Formula; Symmetry; Theory; Result
WMo4B3; I4/mcm; DFT-PBE; ΔH_f -0.34 eV atom⁻¹
IrTe2I; P21/c; r2SCAN+D4; V/N 28.5 Å³/atom